Computed values

r2SCAN gives tetragonal MgAg₂SiTe₄ (I4̄2m) an elastic modulus C33 of 54.95 GPa, an elastic modulus C44 of 19.13 GPa, a Poisson's ratio from the Hill-averaged bulk and shear moduli of 0.352, a vL (polycrystal) of 3.490 km/s, a transverse sound velocity vt of the polycrystalline aggregate of 1.667 km/s and an elastic Debye temperature θD of 177.2 K.

PBEsol predicts that rhombohedral Ba₅Sr₂ (R3̄m) has an elastic modulus C33 of 26.00 GPa, an elastic modulus C44 of 5.45 GPa, a Poisson's ratio from the Hill-averaged bulk and shear moduli of 0.238, a vL (polycrystal) of 2.264 km/s, a transverse sound velocity vt of the polycrystalline aggregate of 1.327 km/s and an elastic Debye temperature θD of 114.4 K.

PBEsol predicts that tetragonal Ca₄AlSn₃ (I4/mcm) has an elastic modulus C33 of 93.53 GPa, an elastic modulus C44 of 21.50 GPa, a Poisson's ratio from the Hill-averaged bulk and shear moduli of 0.244, a vL (polycrystal) of 4.298 km/s, a transverse sound velocity vt of the polycrystalline aggregate of 2.501 km/s and an elastic Debye temperature θD of 275.8 K.

PBEsol predicts that ZrNi2In5 (I4/mmm) has an elastic modulus C33 of 156.3 GPa, an elastic modulus C44 of 56.19 GPa, a Poisson's ratio from the Hill-averaged bulk and shear moduli of 0.291, a vL (polycrystal) of 4.368 km/s, a transverse sound velocity vt of the polycrystalline aggregate of 2.371 km/s and an elastic Debye temperature θD of 298.9 K.

PBEsol gives rhombohedral Y₈C₃NSe₄ (R3̄m) an elastic modulus C33 of 200.1 GPa, an elastic modulus C44 of 84.67 GPa and a Poisson's ratio from the Hill-averaged bulk and shear moduli of 0.220.

PBEsol gives tetragonal Hf₃RhCu₂ (P4/mmm) an elastic modulus C33 of 188.0 GPa, an elastic modulus C44 of 54.95 GPa and a Poisson's ratio from the Hill-averaged bulk and shear moduli of 0.389.

PBEsol gives hexagonal La₆IrSn₂ (P6̄2m) an elastic modulus C33 of 69.56 GPa, an elastic modulus C44 of 25.31 GPa, a Poisson's ratio from the Hill-averaged bulk and shear moduli of 0.343, a vL (polycrystal) of 3.193 km/s, a transverse sound velocity vt of the polycrystalline aggregate of 1.562 km/s and an elastic Debye temperature θD of 168.4 K.

PBEsol gives tetragonal NbVB (I4/mmm) an elastic modulus C33 of 541.0 GPa, an elastic modulus C44 of 149.8 GPa, a Poisson's ratio from the Hill-averaged bulk and shear moduli of 0.269, a vL (polycrystal) of 7.710 km/s, a transverse sound velocity vt of the polycrystalline aggregate of 4.333 km/s and an elastic Debye temperature θD of 630.6 K.

PBEsol predicts that rhombohedral KNaSrCaBr₆ (R3) has an elastic modulus C33 of 25.06 GPa, an elastic modulus C44 of 9.12 GPa, a highest Γ-point phonon frequency of the simulation cell of 189.0 cm^-1, a ΔE_mix vs. R3 KNaSr₂Br₆ and R3 KNaCa₂Br₆ of 2.614 meV/atom, a Poisson's ratio from the Hill-averaged bulk and shear moduli of 0.348 and a vL (polycrystal) of 3.020 km/s.

PBEsol gives AgO (P42/mmc) an elastic modulus C33 of 224.2 GPa, an elastic modulus C44 of 5.32 GPa and a Poisson's ratio from the Hill-averaged bulk and shear moduli of 0.458.

PBEsol gives trigonal YZr₂N₃ (P3̄m1) an elastic modulus C33 of 424.9 GPa, an elastic modulus C44 of 177.7 GPa, a Poisson's ratio from the Hill-averaged bulk and shear moduli of 0.224, a vL (polycrystal) of 8.021 km/s, a transverse sound velocity vt of the polycrystalline aggregate of 4.783 km/s and an elastic Debye temperature θD of 679.5 K.

PBEsol predicts that tetragonal MgY₂Ni (P4/mmm) has an elastic modulus C33 of 58.70 GPa, an elastic modulus C44 of 35.01 GPa and a Poisson's ratio from the Hill-averaged bulk and shear moduli of 0.295.

PBEsol gives hexagonal La₃Au₂Ag₃ (P6̄2m) an elastic modulus C33 of 99.80 GPa, an elastic modulus C44 of 27.84 GPa, a Poisson's ratio from the Hill-averaged bulk and shear moduli of 0.351, a vL (polycrystal) of 3.317 km/s, a transverse sound velocity vt of the polycrystalline aggregate of 1.589 km/s and an elastic Debye temperature θD of 183.2 K.

PBEsol gives tetragonal Ta₂NbMo₃ (P4/mmm) an elastic modulus C33 of 410.7 GPa, an elastic modulus C44 of 73.23 GPa, a Poisson's ratio from the Hill-averaged bulk and shear moduli of 0.331, a vL (polycrystal) of 5.393 km/s, a transverse sound velocity vt of the polycrystalline aggregate of 2.711 km/s and an elastic Debye temperature θD of 356.8 K.

PBEsol predicts that tetragonal RhCu₄Zn₅ (P4/mmm) has an elastic modulus C33 of 168.4 GPa, an elastic modulus C44 of 95.49 GPa and a Poisson's ratio from the Hill-averaged bulk and shear moduli of 0.347.

PBEsol predicts that Cd3ZnSTe3 (R3m) has an elastic modulus C33 of 80.74 GPa, an elastic modulus C44 of 14.16 GPa, a Poisson's ratio from the Hill-averaged bulk and shear moduli of 0.340, a vL (polycrystal) of 3.487 km/s, a transverse sound velocity vt of the polycrystalline aggregate of 1.716 km/s and an elastic Debye temperature θD of 184.5 K.

r2SCAN gives tetragonal Ga₂GeTe (I4̄2d) an elastic modulus C33 of 85.96 GPa, an elastic modulus C44 of 41.17 GPa, a Poisson's ratio from the Hill-averaged bulk and shear moduli of 0.240, a vL (polycrystal) of 4.274 km/s, a transverse sound velocity vt of the polycrystalline aggregate of 2.499 km/s and an elastic Debye temperature θD of 276.6 K.

PBEsol gives tetragonal MgNi₃ (P4̄m2) an elastic modulus C33 of 234.1 GPa, an elastic modulus C44 of 91.00 GPa and a Poisson's ratio from the Hill-averaged bulk and shear moduli of 0.286.

r2SCAN gives Zn4Se2STe (I-42m) an elastic modulus C33 of 90.04 GPa, an elastic modulus C44 of 42.65 GPa, a highest Γ-point phonon frequency of the simulation cell of 294.6 cm^-1, a Poisson's ratio from the Hill-averaged bulk and shear moduli of 0.294, a vL (polycrystal) of 4.496 km/s and a transverse sound velocity vt of the polycrystalline aggregate of 2.428 km/s.

PBEsol gives tetragonal Y₄ZnAl₃ (P4/mmm) an elastic modulus C33 of 78.75 GPa, an elastic modulus C44 of 67.17 GPa and a Poisson's ratio from the Hill-averaged bulk and shear moduli of 0.282.

HSE06 predicts that Ca2PdAu (Cmmm) has an elastic modulus C33 of 80.76 GPa, an elastic modulus C44 of 24.39 GPa, a Poisson's ratio from the Hill-averaged bulk and shear moduli of 0.301, a vL (polycrystal) of 3.461 km/s, a transverse sound velocity vt of the polycrystalline aggregate of 1.847 km/s and an elastic Debye temperature θD of 215.2 K.

PBEsol predicts that TiRu4Ge3 (I4/mmm) has an elastic modulus C33 of 419.1 GPa, an elastic modulus C44 of 52.28 GPa, a Poisson's ratio from the Hill-averaged bulk and shear moduli of 0.347, a vL (polycrystal) of 5.861 km/s, a transverse sound velocity vt of the polycrystalline aggregate of 2.838 km/s and an elastic Debye temperature θD of 398.4 K.

PBEsol predicts that tetragonal Ta₅RhPt₄ (P4/mmm) has an elastic modulus C33 of 472.6 GPa, an elastic modulus C44 of 159.3 GPa, a Poisson's ratio from the Hill-averaged bulk and shear moduli of 0.301, a vL (polycrystal) of 4.797 km/s, a transverse sound velocity vt of the polycrystalline aggregate of 2.558 km/s and an elastic Debye temperature θD of 339.2 K.

PBEsol predicts that MgLaSc2Pd4 (R-3m) has an elastic modulus C33 of 79.79 GPa, an elastic modulus C44 of 33.21 GPa, a Poisson's ratio from the Hill-averaged bulk and shear moduli of 0.354, a vL (polycrystal) of 4.044 km/s, a transverse sound velocity vt of the polycrystalline aggregate of 1.922 km/s and an elastic Debye temperature θD of 240.6 K.

r2SCAN gives Hf6GaSb2 (P-62m) an elastic modulus C33 of 168.8 GPa, an elastic modulus C44 of 76.17 GPa, a Poisson's ratio from the Hill-averaged bulk and shear moduli of 0.280, a vL (polycrystal) of 4.226 km/s, a transverse sound velocity vt of the polycrystalline aggregate of 2.337 km/s and an elastic Debye temperature θD of 280.6 K.

PBEsol predicts that La5Zn4Al (P4/mmm) has an elastic modulus C33 of 72.21 GPa, an elastic modulus C44 of 38.89 GPa, a Poisson's ratio from the Hill-averaged bulk and shear moduli of 0.280, a vL (polycrystal) of 3.696 km/s, a transverse sound velocity vt of the polycrystalline aggregate of 2.042 km/s and an elastic Debye temperature θD of 230.6 K.

PBEsol predicts that trigonal Y₂HfN₃ (P3̄m1) has an elastic modulus C33 of 396.5 GPa, an elastic modulus C44 of 161.3 GPa, a Poisson's ratio from the Hill-averaged bulk and shear moduli of 0.206, a vL (polycrystal) of 6.968 km/s, a transverse sound velocity vt of the polycrystalline aggregate of 4.239 km/s and an elastic Debye temperature θD of 590.8 K.

r2SCAN predicts that tetragonal YCo₂Ga₂ (I4/mmm) has an elastic modulus C33 of 181.8 GPa, an elastic modulus C44 of 53.34 GPa, a Poisson's ratio from the Hill-averaged bulk and shear moduli of 0.301, a vL (polycrystal) of 5.226 km/s, a transverse sound velocity vt of the polycrystalline aggregate of 2.786 km/s and an elastic Debye temperature θD of 368.7 K.

HSE06 predicts that trigonal Y₂Pt₄InGa (P3̄m1) has an elastic modulus C33 of 182.1 GPa, an elastic modulus C44 of 47.90 GPa and a Poisson's ratio from the Hill-averaged bulk and shear moduli of 0.367.

PBEsol gives K3InBr4 (I4/mmm) an elastic modulus C33 of 39.24 GPa, an elastic modulus C44 of 4.12 GPa, a Poisson's ratio from the Hill-averaged bulk and shear moduli of 0.304, a vL (polycrystal) of 2.874 km/s, a transverse sound velocity vt of the polycrystalline aggregate of 1.524 km/s and an elastic Debye temperature θD of 155.2 K.

PBEsol gives hexagonal Mg₃Y₃PtSi₂ (P6̄2m) an elastic modulus C33 of 130.5 GPa, an elastic modulus C44 of 75.70 GPa, a Poisson's ratio from the Hill-averaged bulk and shear moduli of 0.227, a vL (polycrystal) of 5.444 km/s, a transverse sound velocity vt of the polycrystalline aggregate of 3.233 km/s and an elastic Debye temperature θD of 387.6 K.

r2SCAN predicts that orthorhombic Ba₂HgIn (Immm) has an elastic modulus C33 of 39.05 GPa, an elastic modulus C44 of 18.78 GPa, a Poisson's ratio from the Hill-averaged bulk and shear moduli of 0.261, a vL (polycrystal) of 2.611 km/s, a transverse sound velocity vt of the polycrystalline aggregate of 1.486 km/s and an elastic Debye temperature θD of 146.8 K.